First-principles data

When the reaction Ru(EtCp)2 → C14H17Ru* + H* (by C-H scission; Ru(EtCp)2 = bis(ethylcyclopentadienyl)ruthenium) at a full inhibitor layer of butylamine (bound by BuNH2 → C4H10N* + ½ H2; 2.5 per nm²), less one molecule per cell, on bare Ru(0001) surface (1.57 nm² periodic slab model) is calculated with optB88-vdW//r2SCAN+rVV10 (remark: not checked against measurements; the inhibitors move aside, over an unknown barrier), the final-state energy with products adsorbed, relative to reactants at infinite separation is -2.45 eV. When decomposition of adsorbed CF₃C(O)CCO to adsorbed CC(CF₃)O and adsorbed CO on the Ir(211) surface is calculated with RPBE//rev-vdW-DF2 (remark: not checked against measurements), the ΔE_rxn (species adsorbed separately) is -1.33 eV. When the conversion of adsorbed Al(C₂H₅)₃ and adsorbed IrF₆ into adsorbed Al(C₂H₅)₃F and adsorbed IrF₅ on Al/Ir-terminated IrAl(110) is calculated with r2SCAN+rVV10//rev-vdW-DF2 (remark: this method puts whole depositions too far uphill; a bond is so stretched that an adsorbate may be little more than its pieces; the surface itself rearranges), the ΔE_rxn (species adsorbed separately) is -2.80 eV. When the reaction [O]* + Mo(NMe2)4 → NMe2* + [O]Mo(NMe2)3 (Mo(NMe2)4 = tetrakis(dimethylamido)molybdenum) at a full inhibitor layer of acetic acid (bound by AcOH → C2H3O* + O* + ½ H2; 3.9 per nm²) on bare Mo(110) surface (1.54 nm² periodic slab model) is calculated with rev-vdW-DF2//r2SCAN+rVV10 (remark: not checked against measurements), the energy of the separated products relative to the separated reactants is 0.73 eV.